DFT results

Sc₃Ir₂In₃, (101̄0) surface slab, roughly 13 angstroms thick, using the ordered phase's crystallographic axes, outermost scandium atoms replaced by magnesium by GGA-PBEsol -> average nearest-neighbor distance 2.724 Å, vertical distance between the top and bottom atoms 11.48 Å, distance from a substituted site to the nearest host atom in the film 2.671 Å
Cr₂CoC(100) (space group Pnma, #62), film thickness 7.7 Å by GGA-PBEsol -> average nearest-neighbor distance 1.957 Å, z_max − z_min of the slab's atomic positions 6.967 Å, minimum atomic pair distance r_min 1.857 Å
CaCo₂P₂(100) (space group P4/nmm, #129), film thickness 15.4 Å by GGA-PBEsol -> average nearest-neighbor distance 2.330 Å, z_max − z_min of the slab's atomic positions 13.86 Å, minimum atomic pair distance r_min 2.131 Å
PtPdSi2 (space group P21/m), (010) surface, 7.1 Å film by r²SCAN -> average nearest-neighbor distance 2.379 Å, z_max − z_min of the slab's atomic positions 5.297 Å, minimum atomic pair distance r_min 2.336 Å